DFT results

Q: What does RPBE give for the (001) surface of CuIn2AsTe2 (space group I-4m2) (remark: relaxed again to a volume 9% larger than its try's)?
A: The DFT-RPBE adsorption energy E_ads of H is 1.33 eV.

Task: estimate the RPBE result for Al3AuNi4(112) (space group P4/mmm, #123).
Answer: DFT-RPBE adsorption energy E_ads of H -0.37 eV